Computed values

According to HSE12, PdCo3GeSi3 (space group R3) has a calculated band gap of 0.00 eV.
According to DSH, SiO2 (space group P6322) (-0.8% uniaxial strain along [11-20]) has a calculated band gap of 10.57 eV. As measured, unstrained SiO2 (α-quartz, P3121) has a band gap of 8.9 eV.